First-principles data

crystal; space group; method; remark; E_mix (ref. Ga₄AlAs₅ and Ga₄InAs₅, both I4̄) [meV per atom]
Ga₈AlInAs₁₀; P4̄; r²SCAN; doubtful: it includes the strain energy of another functional's geometry; 2.200